First-principles data

Q: What does r²SCAN+rVV10 give for a single Sb atom adsorbed on monolayer 1T-HfS2 (remark: may depend on the cell and k-mesh)?
A: The adatom–S bond length (shortest) at the lowest-barrier diffusion transition state is 2.43 Å, the elevation above the unadsorbed surface's outermost atom at the activated state of the easiest hop is 2.14 Å, the Bader partial charge at the lowest-barrier hop's transition state is 0.49 e and the Hirshfeld spin moment (absolute value) of the diffusing adatom at the top of the lowest hopping barrier is 1.38 μ_B.